B at the Σ5 (001) twist GB in fcc Ir, minimum-energy interstitial configuration, one solute per 0.74 nm² / r²SCAN (remark: this method missed its lab check) / ΔE_seg from a bulk Ir interstitial site (negative = attractive): -1.37 eV